DFT results

Within r2SCAN, Zn<sub>3</sub>Ge<sub>7</sub>P<sub>6</sub> (space group No. 115) is found to have a bulk elastic modulus of 80 GPa.

ordered AcAs<sub>0.25</sub>P<sub>0.75</sub> (space group No. 221) was studied in r²SCAN+rVV10, where its bulk elastic modulus equals 70 GPa.

Within PBEsol, CoGaAs (cobalt gallium arsenide) (space group No. 166) is found to have a bulk elastic modulus of 136 GPa.

Within r²SCAN+rVV10, Y<sub>4</sub>PoTe<sub>5</sub> (space group No. 43) is found to have a bulk elastic modulus of 35 GPa.

Cs<sub>8</sub>Mo<sub>3</sub>O<sub>12</sub>(AsO<sub>4</sub>) (space group No. 2) was studied in r²SCAN+U, where its bulk elastic modulus equals 22 GPa.

ordered NiGe<sub>0.125</sub>Si<sub>0.875</sub> (space group No. 2) was studied in r2SCAN, where its bulk elastic modulus equals 176 GPa.

Within r2SCAN, Lu2PtSi3 (space group P6/mmm) is found to have a bulk elastic modulus of 123 GPa.

SrPdC4 (space group P6/mmm) was studied in r2SCAN, where its bulk elastic modulus equals 96 GPa.

Within r2SCAN, SrHf<sub>20</sub>Se<sub>12</sub> (strontium hafnium selenide) (space group No. 166) is found to have a bulk elastic modulus of 118 GPa.

Within r2SCAN, LaMo2SbO9 (space group C2/c) is found to have a bulk elastic modulus of 42 GPa.

MnFeNiSi (space group F-43m) was studied in r2SCAN, where its bulk elastic modulus equals 218 GPa.

Ni2Hf3S6 (space group P31m) was studied in r2SCAN, where its bulk elastic modulus equals 91 GPa.